Computed values

HfCp(NMe2)3 on bare Pd(111), 0.95 intact molecules per nm² by r2SCAN+rVV10 -> shortest bond from adsorbate N to surface Pd 2.17 Å, largest change in Hf-N bond length on adsorption 0.129 Å, largest change in Hf-C bond length on adsorption 0.093 Å, largest change in C-N bond length on adsorption 0.021 Å